Formula & System & Method & Surface distortion energy [eV] & E(adsorbate in adsorbed geometry) − E(relaxed free adsorbate) [eV] & Adsorbate-surface interaction energy relative to the deformed fragments [eV] & Nonlocal dispersion contribution to the adsorption energy [eV] & ΔZPE_ads [eV] & Highest harmonic ν̃ of the adsorbate [1/cm] \\
\hline
BF$_{3}$ adsorbed on fluorinated rutile SnO$_{2}$(110) with 4.7 terminal and 4.7 bridging F per nm² & coverage 0.78 per nm², intact & r2SCAN+rVV10 & 0.03 & 0.05 & -0.53 & -0.18 & 0.02 & 1460 \\